{"compound": "CaCu2O3", "space_group": "Pmmn, no. 59", "system": "(100) facet, film 8.1 angstroms in thickness", "method": "DFT-HSE06", "remark": "doubtful: this k-mesh is coarse for a metal", "electron affinity χ [eV]": 3.87}
{"compound": "Cs2CeCl6", "space_group": "P-3m1, no. 164", "system": "(0001) facet, film 6.0 angstroms in thickness", "method": "DFT (LDA)", "electron affinity χ [eV]": 5.05}
{"compound": "AlNbO4", "space_group": "P2_12_12, no. 18", "system": "(010) facet, film 9.9 angstroms in thickness", "method": "DFT-r2SCAN", "electron affinity χ [eV]": 4.05}
{"compound": "Ca4BiTe2I", "space_group": "I4/mmm, no. 139", "system": "(100) facet, film 12.7 angstroms in thickness", "method": "DFT-HSE06", "electron affinity χ [eV]": 2.53}
{"compound": "AcZn2VN4", "space_group": "I-42m, no. 121", "system": "(100) facet, film 8.0 angstroms in thickness", "method": "DFT-HSE06", "electron affinity χ [eV]": 4.22}
{"compound": "RbBi2Br7", "space_group": "P-1, no. 2", "system": "(110) facet, film 12.7 angstroms in thickness", "method": "DFT-r2SCAN", "electron affinity χ [eV]": 3.22}
{"compound": "MgV2O6", "space_group": "C2/c", "system": "(001) surface, 8.1 Å film", "method": "DFT-HSE06", "electron affinity χ [eV]": 4.80}
{"compound": "AgSbS2", "space_group": "Pnma, no. 62", "system": "(100) facet, film 12.3 angstroms in thickness", "method": "HSEsol+SOC", "electron affinity χ [eV]": 4.87}
{"compound": "Mg2HfO4", "space_group": "C2/m, no. 12", "system": "(100) facet, film 10.6 angstroms in thickness", "method": "r2SCAN+rVV10", "electron affinity χ [eV]": 2.06}
{"compound": "ordered Rb0.5K1.5NaAs", "space_group": "P3m1, no. 156", "system": "(11-20) facet, film 5.3 angstroms in thickness", "method": "r2SCAN+rVV10", "electron affinity χ [eV]": 1.97}
{"compound": "CdO", "system": "(110) film, about 11 Å thick, with Mg for the outermost Cd", "method": "DFT-r2SCAN", "electron affinity χ [eV]": 4.01}
{"compound": "wurtzite-derived BeSiN2", "system": "(010) facet, film 8.6 angstroms in thickness", "method": "DFT-PBEsol", "electron affinity χ [eV]": 3.06}
{"compound": "C3N2H4I", "space_group": "C2/m, no. 12", "system": "free-standing 2D crystal, 1L nanosheet", "method": "HSE06+D3", "electron affinity χ [eV]": 2.48}
{"compound": "BeCu2I4", "space_group": "I-42m", "system": "(101) surface, 15.8 Å film", "method": "HISS+SOC", "electron affinity χ [eV]": 2.23}
{"compound": "GaAlP2", "space_group": "R-3m", "system": "(11-20) surface, 9.6 Å film", "method": "DFT-r2SCAN", "electron affinity χ [eV]": 4.25}
{"compound": "CdHg2Te3", "space_group": "I-4m2, no. 119", "system": "(100) facet, film 4.6 angstroms in thickness", "method": "DFT-HSE06", "electron affinity χ [eV]": 3.51}